Computed values

Task: estimate the ωB97X-D3(BJ) result for the pre-reaction complex of the gas-phase protolysis BBr(OH)2 + H2O → B(OH)3 + HBr (singlet state).
Answer: entropy at 298 K and 1 bar relative to the separated reactants -112.9 J/(mol K) and total Hirshfeld charge on the first reactant's atoms -0.08 e

Task: estimate the ωB97X-D3(BJ) result for the pre-reaction complex of the gas-phase protolysis NiCl2 + CH3SH → Ni(CH3S)Cl + HCl (total spin 1).
Answer: entropy at 298 K and 1 bar relative to the separated reactants -128.1 J/(mol K), total Hirshfeld charge on the first reactant's atoms -0.31 e and net spin population on the first reactant's atoms 1.89

Q: What does ωB97X-D3(BJ) give for the reactant complex of the gas-phase ligand exchange Co(Me-amd)2 + Zn(C2H5)2 → Co(Me-amd)(C2H5) + Zn(Me-amd)(C2H5) (quartet; Me-amd: N,N'-dimethylacetamidinate)?
A: The entropy at 298 K and 1 bar relative to the separated reactants is -203.3 J/(mol K), the total Hirshfeld charge on the first reactant's atoms is 0.17 e and the net spin population on the first reactant's atoms is 3.00.

Task: estimate the ωB97X-D3(BJ) result for the product complex of the gas-phase reaction CoCp2 + Si(NH2)4 → Co(NH2)Cp + Si(NH2)3(cyclo[CHCHCHCHCH]) (doublet; second reactant: a molecular model of an amino group; surface modeled: silicon nitride).
Answer: entropy at 298 K and 1 bar relative to the separated reactants -174.3 J/(mol K), Co-N distance (additional bond between the two reactants) 1.94 Å, Co-N Mayer bond order (additional bond between the two reactants) 0.62, total Hirshfeld charge on the first reactant's atoms -0.13 e and net spin population on the first reactant's atoms 0.99

Task: estimate the ωB97X-D3(BJ) result for the reactant complex (RC) for the ligand-exchange reaction SiBr2(CH3)2 + Al(CH3)3 → SiBr(CH3)3 + Al(CH3)2Br in the gas phase (singlet state).
Answer: entropy at 298 K and 1 bar relative to the separated reactants -161.2 J/(mol K) and total Hirshfeld charge on the first reactant's atoms 0.23 e

Task: estimate the ωB97X-D3(BJ) result for the product complex of the gas-phase ligand exchange InCl3 + SiH2I2 → InCl2I + SiH2ClI (singlet).
Answer: entropy at 298 K and 1 bar relative to the separated reactants -155.4 J/(mol K), In-I distance (additional bond between the two reactants) 2.92 Å, In-I Mayer bond order (additional bond between the two reactants) 0.39 and total Hirshfeld charge on the first reactant's atoms -0.18 e

Q: What does ωB97X-D3(BJ) give for the reactant complex (RC) for the ligand-exchange reaction BCl(CH3)2 + Al(CH3)3 → B(CH3)3 + Al(CH3)2Cl in the gas phase (singlet state)?
A: The entropy at 298 K and 1 bar relative to the separated reactants is -159.7 J/(mol K) and the total Hirshfeld charge on the first reactant's atoms is 0.19 e.

Task: estimate the ωB97X-D3(BJ) result for the reactant complex of the gas-phase ligand exchange SiH(CH3)2(N(CH3)2) + AlH3 → SiH2(CH3)(N(CH3)2) + AlH2(CH3) (singlet state).
Answer: entropy at 298 K and 1 bar relative to the separated reactants -170.5 J/(mol K), N-Al distance (additional bond between the two reactants) 2.04 Å, N-Al Mayer bond order (additional bond between the two reactants) 0.51 and total Hirshfeld charge on the first reactant's atoms 0.32 e

Q: What does ωB97X-D3(BJ) give for the reactant-side complex in the gas-phase protolytic ligand exchange IrCl3 + (CH3)3CNH2 → Ir((CH3)3CNH)Cl2 + HCl (total spin 1)?
A: The entropy at 298 K and 1 bar relative to the separated reactants is -183.8 J/(mol K), the total Hirshfeld charge on the first reactant's atoms is -0.34 e and the net spin population on the first reactant's atoms is 1.97.

Q: What does ωB97X-D3(BJ) give for the reactant-side complex in the gas-phase protolytic ligand exchange MoI4 + CH3CH(CH3)OH → Mo(CH3CH(CH3)O)I3 + HI (total spin 1)?
A: The entropy at 298 K and 1 bar relative to the separated reactants is -166.1 J/(mol K), the total Hirshfeld charge on the first reactant's atoms is -0.16 e and the net spin population on the first reactant's atoms is 1.95.

Task: estimate the ωB97X-D3(BJ) result for the reactant complex of the gas-phase abstraction Cu(dmap)2 + OH → Cu(CH3N(CH3)CH2C(CH3)O)(dmap) + H2O (singlet; dmap: 1-dimethylamino-2-propoxide).
Answer: entropy at 298 K and 1 bar relative to the separated reactants -161.1 J/(mol K), Cu-O distance (additional bond between the two reactants) 1.79 Å, Cu-O Mayer bond order (additional bond between the two reactants) 1.05 and total Hirshfeld charge on the first reactant's atoms 0.28 e

Task: estimate the ωB97X-D3(BJ) result for the reactant complex of the gas-phase ligand exchange TiHCpCl2 + AlH3 → TiH2CpCl + AlH2Cl (singlet).
Answer: entropy at 298 K and 1 bar relative to the separated reactants -162.3 J/(mol K), Ti-Al distance (additional bond between the two reactants) 2.75 Å, Ti-Al Mayer bond order (additional bond between the two reactants) 0.46, H-Al distance (additional bond between the two reactants) 1.69 Å, H-Al Mayer bond order (additional bond between the two reactants) 0.48 and total Hirshfeld charge on the first reactant's atoms 0.03 e

Q: What does ωB97X-D3(BJ) give for the reactant complex of the gas-phase protolysis SiH(N(CH3)2)(OH)2 + H2O → Si(N(CH3)2)(OH)3 + H2 (singlet state)?
A: The entropy at 298 K and 1 bar relative to the separated reactants is -134.7 J/(mol K) and the total Hirshfeld charge on the first reactant's atoms is -0.02 e.

Task: estimate the ωB97X-D3(BJ) result for an intermediate of the gas-phase ligand exchange Ni(CH2CHCH2)Cp + Ga(CH3)3 → Ni(CH3)Cp + Ga(CH2CHCH2)(CH3)2 (spin multiplicity 1, containing both the breaking and the forming bonds).
Answer: entropy at 298 K and 1 bar relative to the separated reactants -183.5 J/(mol K), Ni-Ga distance (additional bond between the two reactants) 2.32 Å, Ni-Ga Mayer bond order (additional bond between the two reactants) 0.41 and total Hirshfeld charge on the first reactant's atoms -0.02 e

Task: estimate the ωB97X-D3(BJ) result for the product complex of the vapor-phase ligand redistribution RuHCl3 + BH3 → RuH2Cl2 + BH2Cl (singlet state) (remark: a ground state's spin is unsure).
Answer: entropy at 298 K and 1 bar relative to the separated reactants -138.3 J/(mol K)

Task: estimate the ωB97X-D3(BJ) result for the reactant complex of the gas-phase protolysis Cu(acac)2 + HN(CH3)2 → Cu(N(CH3)2)(acac) + Hacac (doublet; Hacac: acetylacetone (enol), acac: acetylacetonate).
Answer: entropy at 298 K and 1 bar relative to the separated reactants -161.7 J/(mol K), total Hirshfeld charge on the first reactant's atoms -0.09 e and net spin population on the first reactant's atoms 1.00